DFT results

MgGaAlO4 [P4122, #91]
functional: HSE06
calculated direct band gap: 5.58 eV

Co3Ge2 [Pnma]
functional: r2SCAN
modulus of rigidity: 81 GPa
Young's modulus of elasticity: 208 GPa